Calculated properties

When Ca2Os3B5 (C2) is calculated with DFT-r2SCAN, the elastic tensor component C46 is 0.5 GPa.